bixbyite indium(III) oxide, Cr_In, charge +2, spin 1/2, on the In site with 6 O at a mean 2.19 Å, about C2 symmetry, nucleus: Cr with 6 O at 1.73 to 2.24 Å, part of the defect and with the most spin by r²SCAN on HSE06 geometries (remark: transition-metal guests' couplings missed their lab check; the orbital term is left out, and may be large; in a test radical the isotropic part was over 25% off the all-electron value) => axial ⁵³Cr hyperfine coupling b (A∥ = a + 2b) 23.8 MHz
BN (F-43m), Cr on B's site, charge 0, spin 3/2, about C2v symmetry, nucleus: Cr with 4 N at 1.81 to 1.82 Å, part of the defect and with the most spin by r²SCAN on HSE06 geometries (remark: transition-metal guests' couplings missed their lab check; the orbital term is left out, and may be large; in a test radical the isotropic part was over 25% off the all-electron value) => axial ⁵³Cr hyperfine coupling b (A∥ = a + 2b) 4.68 MHz
anatase titania, Cr_Ti, charge 0, spin 1, about C2v symmetry, nucleus: Cr with 6 O at 1.77 to 2.06 Å, part of the defect and with the most spin by r²SCAN on HSE06 geometries (remark: transition-metal guests' couplings missed their lab check; the orbital term is left out, and may be large; in a test radical the isotropic part was over 25% off the all-electron value) => axial ⁵³Cr hyperfine coupling b (A∥ = a + 2b) -12.0 MHz